- outward diffusion of N at the stepped Ru(10-15) surface, the most weakly bound atom of an adsorbed layer of 4.9 N atoms/nm² (5 per cell), with the others left on the surface, from its most stable site up to 2.15 Å deep to that on the surface: BEEF-vdW on rescaled rev-vdW-DF2 geometries (remark: not checked against measurements; a lower route may have been missed) overall activation barrier Ea (not ZPE-corrected) 0.40 eV